Calculated properties

Crystal & Space group & System & Theory & Remark & Result \\
\hline
zircon (ZrSiO$_4$) & - & Ru substituting for Si, 1 in 8 & r2SCAN & - & total spin moment per cell 2 μB \\
spinel Rb$_2$HgC$_4$N$_4$ & - & B substituting for C, 1 in 16 & PBEsol & - & total spin moment per cell 1 μB; maximum local spin moment 0.117 μB \\
HgZnC$_4$N$_4$S$_4$ & P1 & neutral antisite C on the N sublattice, 28-atom cell & r2SCAN & - & total spin moment per cell 1 μB; maximum local spin moment 0.163 μB \\
HfAsO$_4$F & C2/m & Cl substituting for O (site 1 of 3), 1 in 16 & r2SCAN & - & total spin moment per cell 1 μB; maximum local spin moment 0.283 μB \\
digallium pentatelluride & I4/m & Ti substituting for Te (4-fold site), 1 in 40 & TASK & - & total spin moment per cell 2 μB; maximum local spin moment 1.488 μB \\
Ga$_8$Se$_3$S$_5$ & P1 & neutral vacancy on the Ga sublattice (site 1 of 8), 32-atom cell & PBE0 & doubtful & total spin moment per cell 1 μB \\
indium sulphide & Fddd & neutral vacancy on the In sublattice (site 1 of 2), 40-atom cell & r2SCAN+D4 & - & total spin moment per cell 3 μB; maximum local spin moment 0.569 μB \\
Mg8SiGe3 & Pm-3m & neutral Ge vacancy, 24-atom cell & mBJ & doubtful: the moment doesn't fit the electron count, so bands are partly filled on this k-mesh & total spin moment per cell 0.815 μB; maximum local spin moment 0.014 μB \\
Al$_8$PAs$_5$Sb$_2$ & Cm & neutral vacancy on the As sublattice (site 4 of 5), 32-atom cell & r2SCAN & doubtful & total spin moment per cell 0.111 μB; maximum local spin moment 0.036 μB \\
Hg$_2$ZnSe$_3$ & P3m1 & neutral vacancy on the Hg sublattice (site 1 of 2), 24-atom cell & AM05 & doubtful: the moment doesn't fit the electron count, so bands are partly filled on this k-mesh & total spin moment per cell 0.743 μB; maximum local spin moment 0.087 μB \\
ilmenite nickel titanium oxide & R$\bar{3}$ & Mo substituting for Ti, 12.5% Mo & MS1 & not the ground state; doubtful & total spin moment per cell 14 μB; maximum local spin moment 1.668 μB \\
monazite-type lanthanum orthoarsenate & - & neutral vacancy on the As sublattice, 24-atom cell & TASK & - & total spin moment per cell 1 μB; maximum local spin moment 0.375 μB \\
IrRhCoAl$_3$ & Pmm2 & neutral vacancy on the Co sublattice (site 1 of 2), 48-atom cell & r2SCAN & doubtful & total spin moment per cell 2.353 μB \\
cubic rubidium nickel trifluoride & - & neutral Rb self-interstitial, 30-atom cell & r2SCAN & doubtful & total spin moment per cell 0.000 μB; maximum local spin moment 1.688 μB \\
gamma-Sr$_2$GeSe$_4$ & - & Bi substituting for Se (3-fold site), 1 in 16 & r2SCAN+rVV10 & - & total spin moment per cell 1 μB; maximum local spin moment 0.307 μB \\
ramsdellite TiO2 & Pnma & Ca substituting for Ti, 6.25% Ca & N12 & doubtful: the moment doesn't fit the electron count, so bands are partly filled on this k-mesh & total spin moment per cell 1.137 μB; maximum local spin moment 0.097 μB \\